formula & space group & functional & result \\
\hline
monoclinic Ti3NbFe & C2/m, no. 12 & r²SCAN & Nb-site V_zz 4.39 ×10²¹ V/m²; η_Q(Nb) 0.51; magnitude of the Nb quadrupole coupling constant 33.9 MHz; highest NQR transition frequency for Nb 5.54 MHz \\
tetragonal MgNiPt4Ga2 & P4/mmm, no. 123 & r²SCAN & Ni 3d orbital occupancy per atom 8.9; occupied Ni 3d band center relative to the Fermi level -1.34 eV; Pt 5d orbital occupancy per atom 9.1; occupied Pt 5d band center relative to the Fermi level -3.78 eV; Ga 4s orbital occupancy per atom 1.2; occupied Ga 4s band center relative to the Fermi level -7.68 eV \\
rhombohedral Ti4WC5 & R-3m, no. 166 & r²SCAN & real permittivity ε′ at 633 nm 6.6; imaginary part of the dielectric function at 633 nm 12 \\
ZnBeS2 & R3m & HSE & calculated minimum direct band gap 4.49 eV; calculated energy gap including spin-orbit interaction 3.86 eV \\
tetragonal TaI2Br5 & I4mm, no. 107 & r²SCAN+rVV10 & closest Ta–Br contact distance 2.37 angstrom; I–I nearest-neighbor distance 2.96 angstrom \\
monoclinic La8Co2Ni & Cm, no. 8 & r²SCAN & enthalpy of formation 0.01 eV atom⁻¹ \\
monoclinic La2CoCuZn & P21/m, no. 11 & r²SCAN & hyperbolic bandwidth 0.00 eV; mean imaginary part of the interband dielectric function from 800 to 2500 nm 48 \\
monoclinic Zr3Au2Zn4 & C2/m, no. 12 & r²SCAN & magnetization 0.001 T; spin polarization of the density of states at the Fermi level 2 % \\
Ba2Co2PaO6 & R-3m & r²SCAN+U & calculated band gap E_g 2.22 eV \\
BaCa3Ir & Pm-3m & r²SCAN & slope of ln(magnetic moment) vs. ln(volume) 0.37; bulk modulus (K) 30.5 GPa \\
hexagonal KCaLaH6 & P-6, no. 174 & r²SCAN & volume per atom 13.9 A^3/atom \\
tetragonal NiPt3 & I4/mmm, no. 139 & r²SCAN & ε_2^inter(3 eV) 12; ε_2^inter(5 eV) 4.8 \\
trigonal BaYPd2As2 & P-3m1, no. 164 & r²SCAN & R(450 nm) 29 %; R(550 nm) 46 %; R(633 nm) 47 %; R(650 nm) 46 % \\
triclinic NaTc12Br25 & P-1, no. 2 & r²SCAN+rVV10 & elastic constant C11 29.7 GPa; elastic constant C12 7.4 GPa; elastic constant C13 8.8 GPa; elastic constant C22 29.0 GPa; elastic constant C23 13.9 GPa; elastic constant C33 21.3 GPa \\
FeNi2Cu & P4/mmm & r²SCAN & enthalpy of formation -0.02 eV atom⁻¹ \\
Rh2GeAs & Pmn21 & r²SCAN & ε_2^inter(0.5 eV) 3.5; ε_2^inter(0.75 eV) 7.1; ε_2^inter(1 eV) 13; ε_2^inter(1.25 eV) 18; ε_2^inter(1.5 eV) 19; ε_2^inter(2 eV) 21 \\